1. ordered Sn₀.₁₂₅Ge₀.₈₇₅Se (space group Cm): r2SCAN calculated widest gap near the Fermi level 1.072 eV, calculated gap between filled and empty levels 1.072 eV
2. In2GaP3 (space group I-4m2), (100) surface, 8.2 Å film: HSE06@PBE electron affinity 3.71 eV
3. MgAl₂ (space group Cmmm), neutral Al monovacancy (V_Al) (site 2 of 3), supercell of 36 atoms, under magnesium-rich conditions: r2SCAN defect formation energy 0.74 eV
4. ordered Cd₀.₅Hg₀.₅Se (space group P3m1), (11-20)-oriented surface, slab thickness = 6.5 Å: PBEsol mean distance to the nearest neighbour 2.592 Å, distance between the film's outermost nuclei 4.681 Å, shortest distance between two atoms 2.561 Å
5. strontium disilicide (SrSi₂) (space group R-3m), (11-20)-oriented surface, slab thickness = 5.8 Å: r2SCAN+D3(BJ) ionization energy 2.09 eV
6. WMoAl10 (space group P312), In substituting for Al (site 5 of 5), 1 in 30: PBEsol substitution energy 1.14 eV
7. Mg₂ZnO₃ (space group P-3m1), (11-20)-oriented surface, slab thickness = 7.5 Å: r2SCAN electron affinity 3.05 eV
8. NaCl-type yttrium monoselenide, (0 0 1)-oriented surface, slab thickness = 14.2 Å: PBEsol density of states within about 0.2 eV of the Fermi level 0.440 states/eV per atom
9. ordered Si₀.₅Sn₀.₅ (space group P1), Al-for-Si substitution (Al_Si) (site 4 of 4), 1 out of 16: PBE density of states within about 0.4 eV of the Fermi level 0.123 states/eV per atom
10. Al₇SnTe₂Se₂S₄ (space group Cm), well-separated dopants: PBE+D3(BJ) (remark: doubtful) interaction energy of the pair (negative for attraction) 0.093 eV
11. Ga3AsN2 (space group Cmc21), neutral F interstitial, 36-atom cell: r2SCAN+D3(BJ) net spin moment of the cell 1 μB, largest spin moment on one atom 0.244 μB
12. rock-salt titanium nitride, (0 0 1)-oriented surface, slab thickness = 18.9 Å: PBEsol surface energy 1.50 J/m2
13. sulfur (S) (space group P3₂21), substitutional Bi (Bi_S), 1 out of 27: WC calculated widest gap near the Fermi level 0.819 eV, calculated gap between filled and empty levels 0.601 eV; vs lab value: undoped S (Fddd): band gap = 2.65 eV (298 K)
14. ZrSi2 (space group Cmcm), (001) surface, 5.5 Å film: r2SCAN work function 4.28 eV; vs lab value: ZrSi2 (Cmcm): work function = 3.95 eV
15. CaLaCd2 (space group Fm-3m), neutral Ca-on-La antisite, 32-atom cell, from the pure elements: r2SCAN defect formation energy 0.29 eV
16. Ge₂Si (space group P3m1), Ga-for-Si substitution (Ga_Si) (site 3 of 4), 1 out of 12: PBEsol lattice constant a 3.968 Å, lattice constant c 19.36 Å, mean distance from the doped site to its 4 nearest neighbours 2.438 Å, change in volume per atom 0.383 %